monoclinic BaMgCoF7 (P21/c); r²SCAN+U; barium electric field gradient (Vzz) -6.17 ×10²¹ V/m²; quadrupole asymmetry parameter for barium 0.69; absolute value of eQV_zz/h at the barium nucleus 35.2 MHz; highest NQR transition frequency for Ba 18.9 MHz; magnesium electric field gradient (Vzz) -0.86 ×10²¹ V/m²; quadrupole asymmetry parameter for magnesium 0.18